First-principles data

| Compound | System | Method | Remark | O 1s binding energy shift relative to O bonded to 2 H in gas-phase H2O [eV] | Screening contribution to the O 1s binding energy shift with respect to O bound to 2 H atoms in gaseous H2O [eV] |
|---|---|---|---|---|---|
| amorphous HfO2 with 6.7 F atoms/nm² | O atom (bonded to O and 2 Hf of the surface) of adsorbed atomic O, θ = 0.84 nm⁻² | r²SCAN ΔSCF on r²SCAN+rVV10 geometries | not checked against measurements; one small patch, and a learned potential made the glass; the surface is metastable, as it has a lower form; a bond of the surface opens; less sure, as electrons probably drifted into a level that the hole pulls down | -2.17 | -3.98 |